First-principles data

| Compound | Case | Functional | Remark | Log10 of the rate of crossing the barrier in s⁻¹ (from the gas at 1 Torr, per free site, 400 °C) | Log10 of the rate of crossing the barrier in s⁻¹ (from the gas at 1 Torr, per free site, 600 °C) | Log10 of the rate of crossing the barrier in s⁻¹ (from the gas at 1 Torr, per free site, 800 °C) | Log10 of the rate of crossing the barrier in s⁻¹ (from the gas at 1 Torr, per free site, 1000 °C) | Log10 of the rate constant of crossing the barrier in s⁻¹ (from the adsorbed state, 400 °C) | Log10 of the rate constant of crossing the barrier in s⁻¹ (from the adsorbed state, 600 °C) |
|---|---|---|---|---|---|---|---|---|---|
| (110)-oriented Si surface capped with H atoms | reaction GeCl4(g) + H* → GeCl3* + HCl(g) (exchange with a surface group; the two bonds swap partners) at a surface Si atom, 1.25 nm² surface cell | transition-state theory on rev-vdW-DF2//r²SCAN+rVV10 | not checked against measurements | -11.2 | -8.0 | -5.9 | -4.5 | -2.4 | 1.2 |